Calculations on LaPdCuGa (R3m) with WC (remark: doubtful: it includes the strain energy of another functional's geometry) yield a formation enthalpy of -0.6 eV/atom. With HSE06, we obtain for MnBiSe3 (P2_1/m) (remark: doubtful: it includes the strain energy of another functional's geometry) a formation enthalpy of -0.4 eV/atom.